Computed values

1. Pca21 ZrO2 with N replacing 1.56% of the anions and Cl replacing 1.56% of the anions, σ = 0, Zr32O62NCl supercell: DFT (LDA) (remark: not checked against measurements) mean optical permittivity 5.60
2. (Al, Mo) co-doped monoclinic HfO2 (P21/c) with 12.5% Al and 6.25% Mo on the cation sites, zero stress, one Hf26Al4Mo2O64 special quasirandom structure (SQS): r²SCAN+rVV10 (remark: not checked against measurements) mean optical permittivity 4.66
3. monoclinic (P21/c) HfO2 with La on 12.5% of the cation sites and F on 6.25% of the anion sites, stress-free, one quasi-random Hf28La4O60F4 cell: DFT (r2SCAN) (remark: not checked against measurements) mean optical permittivity 4.39
4. Al/P co-doped tetragonal Hf0.5Zr0.5O2 (P42/nmc) with 6.25% Al and 6.25% P on the cation sites, zero stress, one Hf14Zr14Al2P2O64 special quasirandom structure (SQS): hybrid DFT (HSE06) (remark: not checked against measurements; the tetragonal cell is distorted, and is tetragonal only on average) mean optical permittivity 4.36
5. polar orthorhombic (Pca21) ZrO2 with Ge on 6.25% of the cation sites and Ce on 6.25% of the cation sites, stress-free, one quasi-random Zr28Ge2Ce2O64 cell: r²SCAN+rVV10 (remark: not checked against measurements) mean optical permittivity 5.12
6. Ba/Ta co-doped tetragonal Hf0.5Zr0.5O2 (P42/nmc) with 3.12% Ba and 6.25% Ta on the cation sites, zero stress, one Zr15Hf14Ta2BaO64 special quasirandom structure (SQS): DFT (LDA) (remark: not checked against measurements; the tetragonal cell is distorted, and is tetragonal only on average) mean optical permittivity 5.43
7. (Sc, Mo) co-doped monoclinic Hf0.5Zr0.5O2 (P21/c) with 12.5% Sc and 6.25% Mo on the cation sites, zero stress, one Hf13Zr13Sc4Mo2O64 special quasirandom structure (SQS): DFT-PBEsol (remark: not checked against measurements) mean optical permittivity 5.42
8. P42/nmc-phase HfO2 whose cation sites are 18.8% Eu and whose O sites are 4.69% vacant, the vacancies compensating the dopant, zero stress, one Hf26Eu6O61 special quasirandom structure (SQS): hybrid DFT (HSE06) (remark: not checked against measurements; the tetragonal cell is distorted, and is tetragonal only on average; nearer to cubic than to tetragonal) mean optical permittivity 4.31